Simulation summary

According to PET-MAD-S 1.6 (machine-learned potential), Li2TaNbO6 (R3) has an energy of mixing from LiTaO3 and LiNbO3 in the R3c structure of 2.136 meV/atom.